tetragonal ReRuO₄ (space group I4₁md); r²SCAN (remark: the magnetic order is undecided); maximum local moment m_max 0.24 Bohr magnetons; net magnetization 0.14 T; magnitude of the spin polarization at the Fermi level 43 %; ferromagnetic stabilization energy relative to the lowest competing magnetic order 0.0 meV per magnetic atom
rhombohedral V₄ScN₅ (space group R3̄m); r²SCAN; atomic volume 8.9 Å³ per atom
rhombohedral AuYO₂ (space group R3̄m); HSE; theoretical electronic band gap 3.60 eV
tetragonal OsCrSr₂O₆ (space group P4/mcc); r²SCANh; atomic volume 11.8 Å³ per atom
V2MnBC2 (space group Cmcm), no spin; GGA-PBE; atomic volume 8.7 Å³ per atom
trigonal EuNaPO₄ (space group P3m1); r²SCAN+rVV10; crystal density 5.09 g/cc; energy above the lowest-energy combination of other phases 16 meV atom⁻¹; cohesive energy 5.49 eV atom⁻¹
hexagonal PtScSi (space group P6̄2m); r²SCAN; atomic volume 16.2 Å³ per atom
orthorhombic Al₂NiLa (space group Cmcm), compare: elements; GGA-PBEsol; GGA-PBEsol atomic volume 19.26 Å³ per atom; E_form at the PBEsol level -0.569 eV atom⁻¹
monoclinic ordered MnBr₁.₅Cl₀.₅ (space group P2₁); r²SCAN+U+rVV10; atomic volume 25.4 Å³ per atom
hexagonal AlCr₂Ti₂C₃ (space group P6₃/mmc), double counting: fixed, kelvin: 600; PBEsol+DMFT at 600 K with a fixed double counting, paramagnetic; band gap of the paramagnetic state from DMFT 0.0 eV; mass renormalisation factor within DMFT 1.6; coefficient of the T-linear electronic heat capacity per formula unit in DMFT 19.9 mJ/(mol K²); largest long-lived local moment of the paramagnet along a single axis from dynamical mean-field theory 0.7 Bohr magnetons; maximum DMFT instantaneous local moment √⟨m_z²⟩ 2.07 Bohr magnetons
monoclinic SnPbTl₂Se₄ (space group C2); r²SCAN+rVV10; atomic volume 29.2 Å³ per atom
monoclinic Zr₃YGdN₅ (space group Cm); r²SCAN; atomic volume 13.0 Å³ per atom
YInS2 (space group R-3m); HSE; theoretical smallest direct gap 2.62 eV
orthorhombic ReBiO₄ (space group Cmcm); r²SCAN+rVV10; total magnetic moment per atom 0.00 μB/atom
orthorhombic cesium monoxide (space group Pnnm); r²SCAN; crystal density 4.75 g/cc; cohesive energy 2.46 eV atom⁻¹; vs observed: Cs2O (R-3m): density 4.68 g/cm³, cohesive energy 179 kcal/mol, or 2.59 eV per atom (298 K)
Mn3(NH3)Se3 (space group P21/m); r²SCAN+rVV10; crystal density 3.90 g/cc; energy above the lowest-energy combination of other phases 22 meV atom⁻¹; cohesive energy 3.71 eV atom⁻¹
SrMg2P2 (space group I4/mmm); HSE; formation energy from the elements -0.95 eV atom⁻¹
cubic HgAu₃Pd₄ (space group Im3̄m); GGA-PBE; centroid of the occupied gold d states -3.42 eV
hexagonal SnPtLa (space group P6₃/mmc); r²SCAN; total magnetic moment per atom 0.00 μB/atom
tetragonal PdEuSi (space group I4₁md); r²SCAN; atomic volume 21.7 Å³ per atom
monoclinic Al₃PSe₃ (space group Cc); DD-RSH-CAM with spin-orbit coupling; theoretical electronic band gap 2.70 eV
trigonal Hf₂N₂S (space group P3̄m1); GGA-PBE; formation energy from the elements -1.69 eV atom⁻¹
Mn3OF5 (space group C2/m); r²SCAN+U; Li intercalation capacity 48 mAh/g; mean potential for lithium intercalation 2.53 V
rhombohedral Cr₃Li₃Te₄I₄ (space group R3m); r²SCAN; formation energy from the elements -0.75 eV atom⁻¹
tetragonal V₂SbO₆ (space group P4₂/mnm); r²SCAN+U; atomic volume 10.6 Å³ per atom
monoclinic Ti₂AlCsO₆ (space group C2/c); r²SCAN+rVV10; theoretical smallest direct gap 3.51 eV
rhombohedral magnesium dimolybdate (space group R3̄m); r²SCAN+U; total magnetic moment per atom 0.00 μB/atom
trigonal MgYB (space group P3̄m1); r²SCAN; atomic volume 19.4 Å³ per atom
Ru2TaSb (space group I4/mmm); r²SCAN; formation energy from the elements -0.22 eV atom⁻¹
monoclinic PdHgO₂ (space group C2/m); r²SCAN; theoretical electronic band gap 0.62 eV
monoclinic AgRa₂O₃ (space group C2/m); r²SCAN; O₂ release energy 2.64 eV per molecule; relative mass loss Δm/m0 for the first O₂ release step 2.6 %
Ca4P2O (space group I4/mmm); diffusion Monte Carlo on cohesion (with LDA's fixed nodes, against r²SCAN); DMC correction to the cohesive energy -0.22 eV atom⁻¹